{"compound": "Ge5SiC2(11-20)", "space_group": "P3m1", "system": "9.0 Å film", "method": "PBEsol", "⟨d_NN⟩ [Å]": 2.127, "slab thickness between the outermost nuclei [Å]": 8.773, "separation of the closest pair of atoms [Å]": 1.876}
{"compound": "AlGa2Sb3(100)", "space_group": "Imm2", "system": "6.6 Å film", "method": "PBE", "⟨d_NN⟩ [Å]": 2.687, "slab thickness between the outermost nuclei [Å]": 4.931, "separation of the closest pair of atoms [Å]": 2.674}
{"compound": "GeTiO3", "space_group": "R-3", "system": "two-dimensional crystal, 2 layers", "method": "rev-vdW-DF2", "⟨d_NN⟩ [Å]": 1.927, "thickness between the outermost atoms [Å]": 10.68, "mean layer spacing [Å]": 6.568}
{"compound": "Co2SbAsSe2(001)", "space_group": "P21", "system": "17.4 Å film", "method": "PBEsol", "⟨d_NN⟩ [Å]": 2.350, "slab thickness between the outermost nuclei [Å]": 16.12, "separation of the closest pair of atoms [Å]": 2.249}
{"compound": "o-hafnium(IV) oxide(100)", "space_group": "Pca21", "system": "7.8 Å film", "method": "PBEsol", "⟨d_NN⟩ [Å]": 1.987, "slab thickness between the outermost nuclei [Å]": 7.281, "separation of the closest pair of atoms [Å]": 1.955}
{"compound": "SiC", "space_group": "Cm", "system": "(010) surface, 5.6 Å film", "method": "PBE", "⟨d_NN⟩ [Å]": 1.689, "slab thickness between the outermost nuclei [Å]": 4.669, "separation of the closest pair of atoms [Å]": 1.408}
{"compound": "HfSiC2", "space_group": "P63mc", "system": "(11-20) surface, 8.3 Å film", "method": "PBE", "⟨d_NN⟩ [Å]": 1.927, "slab thickness between the outermost nuclei [Å]": 6.906, "separation of the closest pair of atoms [Å]": 1.782}
{"compound": "CaCO", "system": "(100) film, about 9 Å thick, with Ge for the outermost C", "method": "PBEsol", "⟨d_NN⟩ [Å]": 1.769, "thickness between the outermost atoms [Å]": 9.786, "first-neighbor distance from a substitutional site to the film's host atoms [Å]": 1.880}
{"compound": "Pt3Sc2Si2(010)", "space_group": "Pbam", "system": "13.1 Å film", "method": "PBE", "⟨d_NN⟩ [Å]": 2.549, "slab thickness between the outermost nuclei [Å]": 11.56, "separation of the closest pair of atoms [Å]": 2.389}
{"compound": "α-quartz germanium(IV) oxide(0001)", "space_group": "P3121", "system": "7.5 Å film", "method": "LDA", "⟨d_NN⟩ [Å]": 1.749, "slab thickness between the outermost nuclei [Å]": 5.509}
{"compound": "3R-tungsten(IV) sulfide", "space_group": "R3m", "system": "two-dimensional crystal, 4 layers", "method": "PBE+D3(BJ)", "⟨d_NN⟩ [Å]": 2.408, "thickness between the outermost atoms [Å]": 21.34, "mean layer spacing [Å]": 6.061}
{"compound": "InBP2(11-20)", "space_group": "P3m1", "system": "7.3 Å film", "method": "PBE", "⟨d_NN⟩ [Å]": 2.100, "slab thickness between the outermost nuclei [Å]": 6.399, "separation of the closest pair of atoms [Å]": 1.910}
{"compound": "BiSb3S3Te3", "space_group": "Cm", "system": "two-dimensional crystal, 1 layer", "method": "PBE+D3(BJ)", "⟨d_NN⟩ [Å]": 2.844, "thickness between the outermost atoms [Å]": 7.208, "a-axis length [Å]": 4.087, "b lattice parameter [Å]": 7.050}
{"compound": "TiHfGe2Si2(110)", "space_group": "F222", "system": "8.6 Å film", "method": "PBEsol", "⟨d_NN⟩ [Å]": 2.551, "slab thickness between the outermost nuclei [Å]": 7.840, "separation of the closest pair of atoms [Å]": 2.431}
{"compound": "Na2BaS2(11-20)", "space_group": "P-3m1", "system": "13.6 Å film", "method": "r2SCAN", "⟨d_NN⟩ [Å]": 2.831, "slab thickness between the outermost nuclei [Å]": 11.28, "separation of the closest pair of atoms [Å]": 2.705}
{"compound": "SiGeO4(100)", "space_group": "P21", "system": "4.4 Å film", "method": "PBEsol", "remark": "doubtful", "⟨d_NN⟩ [Å]": 1.652}